Computed values

| formula | symmetry | theory | E<sub>form</sub> [eV atom⁻¹] |
|---|---|---|---|
| wolframite InTaO4 | P2/c | HSE06 | -2.48 |